Simulation summary

- WSi2 (C11b), (112)[1-10] symmetric tilt GB, Sb on Si site, substitutional at the most open Si site, one solute per 0.82 nm²: r²SCAN (remark: not checked against measurements) segregation energy E_seg (zero: solute substituting in bulk WSi2, negative: bound) -0.88 eV